With r²SCAN+rVV10, we obtain for one triplet O2 molecule in SiO₂ (amorphous, low density) (bottleneck aperture in one simulation box, ringed by 9 Si and 9 O atoms, centered 2.63 Å from the closest atom of the empty glass, 2.74 Å O-to-O closest contact) (remark: not checked against measurements; the glass is a bond-switching model; the search can miss sites where the gas takes an electron or reacts) an ETS − E_gas for permeation (TS: highest point of the easiest path through the glass, gas: free-gas reference state) of -0.12 eV, a diffusion energy barrier ΔE_diff (top of the easiest pathway through the glass, with the lowest-energy site as zero) of 0.13 eV and a change in the permeation barrier due to zero-point motion of 0.02 eV.